DFT results

| crystal | symmetry | method | remark | Fermi surface area summed over both spins [Å⁻²] | mean Fermi velocity [×10⁵ m/s] | density of states at the Fermi level [states/(eV atom)] |
|---|---|---|---|---|---|---|
| rock-salt SnP | Fm-3m | LAK | not checked against measurements | 32.5 | 14.2 | 0.306 |